DFT results

Formula & System & Theory & Remark & Quadrupole coupling C_Q of ¹⁷O [MHz] & Field-gradient asymmetry η \\
\hline
underdense amorphous InGaZnO4 of density 5.53 g/cm³ & O atom (of a hydroxyl; neighbours Ga at 1.95 Å (which has 4 O), Zn at 2.19 Å (4 O), In at 2.39 Å (6 O); H at 0.972 Å; 0.97 Å from the defect) at interstitial H (charge -1; as a hydroxyl; nearest metals In at 2.5 Å, Ga at 2.5 Å, Ga at 2.6 Å, Zn at 2.6 Å and In at 3.1 Å) & DFT (r2SCAN) & such values missed their lab check; a learned potential made the glass; metals trap two of the electrons, and in HSE06 such forms are almost never as stable as charge +1; includes a lasting rearrangement of the glass & -5.98 & 0.35 \\